First-principles data

r2SCAN meta-GGA predicts that Al3Sc2In2N7 (I4/mmm) ((001)-plane biaxial strain: -0.75%) has a hole mass (harmonic mean over directions) of 0.535 m_e, an energy relative to the unstrained cell of 1.542 meV/atom and a mean in-plane stress, positive in tension of -2.920 GPa.
r2SCAN+D3(BJ) gives TiMo3S6Te2 (P3m1) (+1.6% biaxial strain in the (0001) plane) a density of states within about 0.4 eV of the Fermi level of 0.230 states/eV per atom, an energy relative to the unstrained cell of 6.649 meV/atom and a mean in-plane stress, positive in tension of 3.439 GPa.
SCAN predicts that ScAl6BN8 (P3m1) (remark: doubtful: it includes the strain energy of another functional's geometry) has a formation energy of -1.44 eV/atom.
rev-vdW-DF2 gives CrP2Se6 (R3) a volume of 24.0 Å³/atom.
PBEsol+DMFT gives LaRuC2 (Cmcm) a largest lasting moment of a d shell in the paramagnet of 0.114 μB, a largest instantaneous moment of a d shell of 1.509 μB and a mass enhancement of the quasiparticles of 1.082.
MACE-MPA-0 (machine-learned potential) gives Rb2Pt3S4 (Fmmm) (-3% (001) biaxial strain, out-of-plane dimension fixed) (remark: doubtful: it relaxed to a cell whose proportions differ from the given one's by over 8%) an energy relative to the unstrained cell of 14.92 meV/atom and a mean in-plane stress, positive in tension of -3.309 GPa.
Experiment gives AlPO4 (berlinite, P3121) a formation enthalpy of -1733.4 kJ/mol (298.15 K). WC predicts that low-cristobalite aluminum phosphate (remark: doubtful: it includes the strain energy of another functional's geometry) has a formation energy of -2.62 eV/atom.
r2SCAN meta-GGA predicts that ZrPtNi3Pd (Cm) (Cm-ordered, unlike-pair fraction 42%) has a density of states within about 0.4 eV of the Fermi level of 0.938 states/eV per atom and an energy relative to the R3m order of -7.253 meV/atom.
r2SCAN+D3(BJ)-ATM predicts that C10H4Br4N2 (Cc) has a theoretical smallest direct gap of 3.529 eV.
HSE06 hybrid DFT gives BaGaBO4 (Pnma) a theoretical band gap of 5.46 eV.
HSE12s predicts that TiNi6Ga (P4/mmm) ([100], [001] shear strain component = +1.8%) has a density of states within about 0.2 eV of the Fermi level of 0.447 states/eV per atom, an energy relative to the unstrained cell of 1.412 meV/atom and a shear stress of 2.267 GPa.
DFT (PBEsol) predicts that Al2GeS (I-42d) (pressure: 4 GPa) has an onset of strong absorption (10 per μm) of 2.066 eV, a reflectance at 589 nm of 39.70 %, a refractive index at 589 nm of 4.336, an extinction coefficient at 589 nm of 0.537, a refractive index at 193 nm of 1.563 and an extinction coefficient at 193 nm of 2.203.
r2SCAN meta-GGA gives In3Ga4AlAs8 (Pm) a mean electron effective mass of 0.04 m_e.
DFT (PBEsol) gives Ca4Se3 (R-3m) a bulk modulus of 40 GPa.
HSE06 hybrid DFT predicts that BaTa2As2O11 (R-3m) has a theoretical band gap of 4.32 eV.
HSE06 hybrid DFT gives Au3Ge (I4/mcm) (pressure: 9 GPa) a theoretical band gap of 0.00 eV.